## ordered Mg<sub>0.5</sub>Hg<sub>0.5</sub>O (R-3m)
r2SCAN results
density-of-states mass of conduction electrons: 1.9 m_0
effective density of states at the conduction band edge at 300 K: 6.6e+19 cm⁻³
energy distance from the lowest conduction band to the next: 2.75 eV
m<sub>h</sub>: 2.1 m_0
density of states effective mass of holes: 4.5 m_0
valence-band effective DOS at 300 K: 2.4e+20 cm⁻³

## Rb<sub>3</sub>BrF<sub>2</sub> (Immm)
r2SCAN+rVV10 results
number of electrons in occupied 4p states per Rb atom: 6.0
mean energy of the filled rubidium 4p states measured from the valence band edge: -8.25 eV
number of electrons in occupied 4p states per Br atom: 5.8
mean energy of the filled bromine 4p states measured from the valence band edge: -0.40 eV
number of electrons in occupied 2p states per F atom: 5.9
mean energy of the filled fluorine 2p states measured from the valence band edge: -0.98 eV

## MnNiPd<sub>2</sub> (I4/mmm)
r2SCAN results
magnetization M: 0.00 μ_B/atom

## Si(SO<sub>4</sub>)<sub>2</sub> (C2/m)
r2SCAN+rVV10 results
average Si Bader charge: 3.34 e
average S Bader charge: 4.00 e
average O Bader charge: -1.42 e